Simulation summary

Q: What does DFT (r2SCAN) give for an O atom (bonded to 1 In and 2 Ga; 3.20 Å from the defect) at interstitial H (charge +1; as a hydroxyl; nearest metals Zn at 2.2 Å, Ga at 2.4 Å, In at 2.7 Å, Ga at 2.8 Å and In at 2.9 Å) in amorphous InGaZnO4 (remark: such values missed their lab check; a learned potential made the glass)?
A: The quadrupole coupling C_Q of ¹⁷O is 5.21 MHz and the field-gradient asymmetry η is 0.70.